With r2SCAN on HSE06 geometries, we obtain for N_O–N_O in monoclinic ZrO2 (charge +2, spin 1, on the O site with 3 Zr at a mean 2.09 Å and the O site with 3 Zr at a mean 2.09 Å, about C1 symmetry, nucleus: Zr with 6 O at 2.03 to 2.31 Å and 1 N at 2.35 Å, 3.13 Å from the atom with the most spin) (remark: the ground state is unsure; the isotropic part is numerically unsure by about 3 MHz; the isotropic part lacks core polarization; in a test radical the isotropic part was over 25% off the all-electron value) an isotropic ⁹¹Zr HFCC of -19.9 MHz.
Calculations on W_Hf–Al_Zr in ZrHfO4 (space group Pc) (polar orthorhombic phase, Hf and Zr in alternate (001) planes, charge 0, spin 1/2, about C1 symmetry, nucleus: Zr with 7 O at 2.03 to 2.31 Å, 3.45 Å from the atom with the most spin) with r2SCAN on HSE06 geometries (remark: hardly checked against measurements for such a metal; the isotropic part is numerically unsure by about 3 MHz; the isotropic part lacks core polarization; in a test radical the isotropic part was over 25% off the all-electron value) yield an isotropic ⁹¹Zr HFCC of -8.13 MHz.
Calculations on H_i–La_Zr in ZrSiO4 (space group I41/amd) (charge -1, spin 1/2, about C1 symmetry, nucleus: Zr with 8 O at 2.15 to 2.36 Å, with the most spin) with PBEsol on HSE06 geometries (remark: hardly checked against measurements for such a metal; this charge is never the stable one; much of the isotropic part may be the PAW potential's error; the isotropic part is numerically unsure by about 3 MHz; the orbital term is left out, and may be large; the isotropic part lacks core polarization) yield an isotropic ⁹¹Zr HFCC of 98.6 MHz.
With PBEsol on HSE06 geometries, we obtain for Zr_Al–Zr_Al in AlN (charge -1, spin 1/2, about Cs symmetry, nucleus: Zr with 5 N at 2.11 to 2.62 Å, part of the defect and with the most spin) (remark: hardly checked against measurements for such a metal; much of the isotropic part may be the PAW potential's error; the isotropic part is numerically unsure by about 3 MHz; the orbital term is left out, and may be large; the isotropic part lacks core polarization) an isotropic ⁹¹Zr HFCC of 14.9 MHz.
Calculations on Lu on Hf's site next to Zr on Hf's site in monoclinic HfO2 (space group P21/c) (charge +1, spin 1, about C1 symmetry, nucleus: Zr with 7 O at 2.07 to 2.18 Å, part of the defect, 3.69 Å from the atom with the most spin) with HSE06 (remark: the isotropic part is numerically unsure by about 3 MHz; the isotropic part lacks core polarization) yield an isotropic ⁹¹Zr HFCC of 6.28 MHz.